First-principles data

LDA predicts that CAuClSe [Cmcm] has a computed E$_{g}$ (direct) of 1.954 eV.
DD-RSH-CAM gives C$_{8}$H$_{5}$BrN$_{4}$ [P$\bar{1}$, #2] (at 3 GPa) a computed E$_{g}$ (direct) of 4.609 eV.